thermal ALD of Mo on Mo(110) using MoOF4 followed by AlH3(N(CH3)3) (doses: 10 Pa for 2 s then 100 Pa for 10 s, with 5 s purges) was studied in a mean-field microkinetic model on optB88-vdW//rev-vdW-DF2 (worse than guessing on published processes) (remark: this model missed its lab check; some by-products' volatility is assumed; saturation is unsure, as dense layers rebuild the surface; the cycles deposit an excess of the co-reactant's metal, with solid Al2O3 favoured; the co-reactant alone keeps depositing its own metal; the outcome rests on a by-product's vapour pressure, which is very unsure; the cycles swing, perhaps falsely, and their mean is taken), where its net Mo GPC at 300 °C equals 0.13 atoms/nm².